Simulation summary

Crystal & System & Theory & Remark & Result \\
\hline
the reaction Al(CH3)* + H* → Al* + CH4* on Al-terminated γ-TiAl(110) & - & optB88-vdW//rev-vdW-DF2 & the same calculation in rev-vdW-DF2 missed its lab check & activation barrier with respect to the separately adsorbed reactants 2.31 eV \\
InGaZnO₄ (amorphous, low density, 5.24 g/cm³) & Zn atom (bonded to 5 O; to 4 O without the defect; 2.72 Å from the defect) at interstitial H (charge +1; as a hydroxyl; nearest metals Ga at 2.5 Å, Zn at 2.7 Å, In at 2.9 Å, Ga at 3.0 Å and In at 3.0 Å) & DFT-r2SCAN & such values missed their lab check; a learned potential made the glass; the sign means little, as η is near 1 & ⁶⁷Zn quadrupole coupling C_Q (eQV_zz/h) -39.5 MHz; EFG asymmetry parameter η 0.97 \\
TiN (100), bare & reaction BuCN → C5H8N* + H* (by C-H scission, on the surface's metal atoms; BuCN = pentanenitrile), supercell area of 1.16 nm² & rev-vdW-DF2//r2SCAN+rVV10 & r2SCAN+rVV10 missed its lab check on barriers & transition-state energy relative to the adsorbed state 1.42 eV; transition-state level, with the zero of energy at the separated reactants 0.50 eV \\
clean (10-10) surface of GaN & reaction Ge (adatom) + Ga (top layer) → Ge (top layer) + Ga (adatom) (incorporation of an adatom), surface supercell of 1.32 nm² & rev-vdW-DF2//r2SCAN+rVV10 & not checked against measurements & reaction energy for incorporation (negative = exothermic) -0.63 eV \\
amorphous indium zinc oxide (In:Zn = 1:1 in atomic ratio) with interstitial oxygen & at a site where it rests at charge 0 as a peroxide ion, with O bonded to Zn at 2.08 Å, In at 2.18 Å, and O bonded to Zn at 1.96 Å, In at 2.19 Å, Zn at 2.36 Å, Fermi level at the conduction band minimum, against ½O2 & DFT-r2SCAN & a learned potential made the glass; not checked against measurements, and a related check on crystals missed; one site in one model & energy of formation for charge state 0 0.86 eV; energy of formation for charge state -2 -0.29 eV \\
Si_Ga-H complex near the a-SiO₂/a-InGaZnO₄ interface & in the amorphous InGaZnO₄, 2.5 Å away from interface 1 & DFT-r2SCAN & one site in one model; shallow levels aren't counted & stable charge state across the a-InGaZnO₄ band gap 2 e \\
HCO adsorbed on Si-terminated PtSi(011) (axes b < a < c) & - & r2SCAN+rVV10//rev-vdW-DF2 & the same calculation in rev-vdW-DF2 missed its lab check & ΔE_f (vs. CH₄(g), H₂O(g), H₂(g)) 1.51 eV \\
adsorbed layer of CH₃ on Si-terminated NiSi₂(111) & A = 1.15 nm² & RPBE//rev-vdW-DF2 & not checked against measurements & ΔE_ads per adsorbate (mean, 0.9 nm^-2, negative = exothermic) -2.29 eV; ΔE_ads per adsorbate (mean, 3.5 nm^-2, negative = exothermic) -2.19 eV; ΔE_ads per adsorbate (mean, 5.2 nm^-2, negative = exothermic) -2.13 eV; ΔE_ads per adsorbate (mean, 7.8 nm^-2, negative = exothermic) -2.03 eV \\